First-principles data

compound  symmetry  theory  remark  result
monoclinic potassium vanadium sulfide (KVS3)  P2_1/m  DFT-HSE06  -  calculated bandgap 0.66 eV
hexagonal zirconium iron gallium germanide (Zr3Fe3GaGe2)  P-62m  DFT-r2SCAN  -  principal component of the electric field gradient at the zirconium site 0.97 ×10²¹ V/m²; Zr quadrupolar asymmetry parameter ηQ 0.05; abs(CQ) for Zr 4.11 MHz; highest nuclear quadrupole resonance frequency of zirconium 1.23 MHz; principal component of the electric field gradient at the iron site -2.80 ×10²¹ V/m²; Fe quadrupolar asymmetry parameter ηQ 0.88
ZnCr2O7  P21  r²SCAN + spin-orbit coupling  -  valence-band spin-splitting energy 5 meV; conduction-band spin splitting 0.00 meV
tetragonal intermetallic Ti2Ni9Ga  P4/mmm  DFT-r2SCAN  metallic, and in good metals electrons carry most of the heat  ratio of bulk modulus to shear modulus 2.10; longitudinal sound velocity 6.36 km/s; sound velocity vT (shear mode) 3.44 km/s; Debye-averaged speed of sound 3.83 km/s; Debye temperature θD 509 K; minimum lattice thermal conductivity κ_min 1.5 W/m-K
hexagonal protactinium copper silicide (PaCuSi)  P6_3/mmc  DFT-r2SCAN  -  principal component of the electric field gradient at the copper site 0.83 ×10²¹ V/m²; Cu quadrupolar asymmetry parameter ηQ 0.00; abs(CQ) for Cu 4.41 MHz; highest nuclear quadrupole resonance frequency of copper 2.20 MHz; principal component of the electric field gradient at the silicon site -0.42 ×10²¹ V/m²; Si quadrupolar asymmetry parameter ηQ 0.00
Cu3TaTe4  P-43m  r²SCAN+rVV10  -  Te quadrupolar asymmetry parameter ηQ 0.00
La2Pt4Ga3Si  P-4m2  DFT-r2SCAN  -  ε2 at 0.5 eV excluding the intraband (Drude) term 69; ε2 at 0.75 eV excluding the intraband (Drude) term 60; ε2 at 1 eV excluding the intraband (Drude) term 43; ε2 at 1.25 eV excluding the intraband (Drude) term 30; ε2 at 1.5 eV excluding the intraband (Drude) term 19; ε2 at 2 eV excluding the intraband (Drude) term 13
trigonal potassium thallium zinc fluoride (KTl3Zn2F8)  P-3m1  DFT-r2SCAN  -  3p-projected electron count per K site in the occupied bands 6.0; occupied K 3p band center relative to the valence band maximum -10.22 eV; 6s-projected electron count per Tl site in the occupied bands 1.9; occupied Tl 6s band center relative to the valence band maximum -1.93 eV; 6p-projected electron count per Tl site in the occupied bands 0.4; occupied Tl 6p band center relative to the valence band maximum -2.36 eV
cubic Ag3PS4  P-43n  DFT-r2SCAN  -  mean Bader atomic volume of silver 21.0 Å^3; mean Bader atomic volume of phosphorus 10.5 Å^3; mean Bader atomic volume of sulfur 23.2 Å^3
triclinic C12H13NO4  P-1  r²SCAN+rVV10  -  valence-band separation Ev1 − Ev2 0.00 eV
monoclinic intermetallic Mg16AuZn12  Cm  DFT-r2SCAN  -  shortest Zn–Zn distance 2.56 angstrom; NN Mg–Au separation 2.75 angstrom; NN Mg–Zn separation 2.75 angstrom; shortest Mg–Mg distance 2.94 angstrom
cubic intermetallic FeBe4Al  F-43m  DFT-r2SCAN  -  formation energy per atom -0.19 eV atom⁻¹